Simulation summary

Q: What does r²SCAN give for rhombohedral Sr$_2$LaBiO$_6$ (space group R$\bar{3}$, No. 148) (at the lattice parameters of Ca$_2$LaBiO$_6$)?
A: The calculated bandgap energy is 3.1 eV.

Q: What does r2SCAN+D3(BJ) give for tetragonal MgAg$_2$SnSe$_4$ (space group I$\bar{4}$, No. 82)?
A: The calculated bandgap energy is 0.8 eV.

Q: What does PBEsol+DMFT give for orthorhombic Co$_4$CuAgAl$_2$ (space group Cmmm, No. 65)?
A: The largest long-lived d-shell local moment in the paramagnetic state is 0.900 Bohr magnetons, the maximum equal-time d-shell moment is 1.575 Bohr magnetons and the quasiparticle mass enhancement factor m*/m$_b$ is 2.857.

Task: estimate the HISS result for rhombohedral Mg$_3$ZnS$_3$Te (space group R3m, No. 160).
Answer: calculated minimum direct band gap 3.163 eV

Q: What does r²SCAN give for orthorhombic LaCuAl$_2$Ga (space group Fmm2, No. 42)?
A: The density of states within about 0.4 eV of the Fermi energy is 0.299 states/eV per atom, the maximum phonon frequency at Γ (simulation cell) is 312.0 1/cm and the alloy formation enthalpy from the I4mm parent compounds LaCuGa$_3$ and LaCuAl$_3$ is -47.70 meV atom⁻¹.

Task: estimate the HISS+SOC result for trigonal SnZr$_3$CGe$_3$ (space group P3m1, No. 156).
Answer: V/N 21 Å3/atom

Q: What does PET-MAD-S 1.6 (machine-learned potential) give for Lu3ScHf2C4 (space group C2)?
A: The VRH shear modulus G is 84.25 GPa, the Hill-averaged Young's modulus is 202.8 GPa, the maximum phonon frequency at Γ (simulation cell) is 572.0 1/cm, the alloy formation enthalpy from the Immm parent compounds Sc$_2$HfC$_2$ and Lu$_2$HfC$_2$ is 2.713 meV atom⁻¹, the Voigt-Reuss-Hill Poisson ratio ν$_{VRH}$ is 0.203 and the polycrystalline longitudinal sound velocity is 4.776 km/s.

Q: What does r²SCAN give for orthorhombic Bi$_2$WO$_6$ (space group Aea2, No. 41) (under 8 GPa pressure) (remark: doubtful: two programs disagree under PBEsol)?
A: The calculated minimum direct band gap is 2.041 eV.

Task: estimate the PBEsol+DMFT result for trigonal Hf$_2$NbSe$_2$Te$_4$ (space group P3m1, No. 156) (ε_[11$\bar{2}$0] = +0.5%, uniaxial).
Answer: largest long-lived d-shell local moment in the paramagnetic state 0.275 Bohr magnetons, maximum equal-time d-shell moment 1.787 Bohr magnetons and quasiparticle mass enhancement factor m*/m$_b$ 1.135

Task: estimate the r²SCAN result for orthorhombic Cs$_2$AuBi (space group Cmcm, No. 63).
Answer: V/N 45 Å3/atom

Task: estimate the rVV10 result for SnMoS4 (space group R3m) (remark: without LO-TO splitting).
Answer: highest-frequency Γ mode without LO–TO splitting 399 1/cm

Q: What does PBEsol give for monoclinic WP$_2$ (space group C2/m, No. 12) (biaxially strained by +3% in the (100) plane)?
A: The lowest q = 0 optical phonon frequency ν$_{opt}$ (minus sign if imaginary) is 120.8 1/cm.

Task: estimate the PET-OMat-S (machine-learned potential) result for FeAl (space group Imma) (+3% biaxial strain in the (001) plane, other dimensions held).
Answer: lowest q = 0 optical phonon frequency ν$_{opt}$ (minus sign if imaginary) 143.0 1/cm

Q: What does PBEsol give for cubic TiAuGa (space group F$\bar{4}$3m, No. 216)?
A: The V/N is 18 Å3/atom.

Q: What does PBEsol give for VFePt2 (space group P4/mmm) (remark: doubtful)?
A: The V/N is 14 Å3/atom.

Q: What does PBE0-1/3 give for rhombohedral LiThNSe (space group R$\bar{3}$m, No. 166)?
A: The V/N is 19 Å3/atom.

Q: What does PET-OMAD-S (machine-learned potential) give for tetragonal SnSi$_2$ (space group I$\bar{4}$m2, No. 119) (under 4 GPa pressure)?
A: The V/N is 23 Å3/atom.

Task: estimate the PBEsol result for tetragonal ZnLaSn (space group I4/mmm, No. 139).
Answer: VRH shear modulus G 32.90 GPa, Hill-averaged Young's modulus 83.83 GPa, stiffness matrix element C11 106.0 GPa, stiffness matrix element C12 56.73 GPa, stiffness matrix element C13 26.80 GPa and stiffness matrix element C33 124.4 GPa

Task: estimate the PBEsol result for Ti2Ta5Hf (space group I4/mmm).
Answer: lowest q = 0 optical phonon frequency ν$_{opt}$ (minus sign if imaginary) -36.27 1/cm

Task: estimate the r²SCAN result for tetragonal Ga$_2$AlP$_2$As (space group I$\bar{4}$m2, No. 119) (biaxially strained by -1.5% in the (001) plane).
Answer: V/N 21 Å3/atom

Q: What does HISS give for orthorhombic TlHIBr (space group Ima2, No. 46) (remark: doubtful: it includes the strain energy of another functional's geometry)?
A: The alloy formation enthalpy from the I4/mcm parent compounds TlHBr$_2$ and TlHI$_2$ is -9.431 meV atom⁻¹.

Task: estimate the r2SCAN+rVV10 result for monoclinic Mg$_2$Si$_2$PSb$_3$ (space group C2, No. 5).
Answer: enthalpy of formation -0.2 eV/atom

Task: estimate the PET-MAD-S 1.6 (machine-learned potential) result for orthorhombic Cu$_2$GeSSe$_2$ (space group Imm2, No. 44).
Answer: bulk elastic modulus 69 GPa

Q: What does PET-OMAD-S+D3(BJ) (machine-learned potential) give for Ca2GeI6 (space group R-3m)?
A: The V/N is 35 Å3/atom.

Q: What does r²SCAN give for cubic WRu$_2$Zn (space group Fm$\bar{3}$m, No. 225) (under 7.5 GPa pressure)?
A: The V/N is 14 Å3/atom.

Q: What does PBEsol+SOC give for Zn4KP2As (space group P4/mmm, No. 123) (remark: doubtful: the gap is so narrow that the bands may be inverted)?
A: The electron effective mass m* is 0.21 m₀.

Q: What does PBEsol give for tetragonal NbRuNiAl (space group I$\bar{4}$m2, No. 119)?
A: The calculated bandgap energy is 0.0 eV.

Task: estimate the PBEsol result for trigonal Nb$_2$W$_3$Co$_4$ (space group P$\bar{3}$m1, No. 164) (remark: doubtful: this method may have relaxed the cell to another structure than the given one).
Answer: density of states within about 0.2 eV of the Fermi energy 1.177 states/eV per atom, spin polarisation near the Fermi level 0.22 % and largest on-site spin moment 1.163 Bohr magnetons

Q: What does PET-OMat-S (machine-learned potential) give for trigonal Ga$_2$AlBAs$_4$ (space group P3m1, No. 156) (remark: without LO-TO splitting)?
A: The highest-frequency Γ mode without LO–TO splitting is 587 1/cm.

Q: What does PBEsol give for CdO (space group Cmc21)?
A: The VRH shear modulus G is 16.16 GPa, the Hill-averaged Young's modulus is 46.05 GPa, the maximum phonon frequency at Γ (simulation cell) is 463.3 1/cm, the Voigt-Reuss-Hill Poisson ratio ν$_{VRH}$ is 0.425, the polycrystalline longitudinal sound velocity is 4.351 km/s and the v$_t$ (polycrystal) is 1.571 km/s.

Task: estimate the HSE06 result for orthorhombic SiS$_2$ (space group Ibam, No. 72).
Answer: density 2.038 g/cc, mean distance to the closest neighbouring atom 2.120 Å, a 6.022 Å, cell parameter along the b axis 13.38 Å, lattice constant c 11.19 Å and mean distance d$_{avg}$ of the 2 nearest atoms from the S site 2.137 Å
In the lab, SiS2 (orthorhombic, Ibam) shows a density of 2.02 g/cm³.

Task: estimate the r2SCAN+D3(BJ)+SOC result for tetragonal Hf$_2$PdPt$_3$ (space group P4mm, No. 99).
Answer: enthalpy of formation -1.0 eV/atom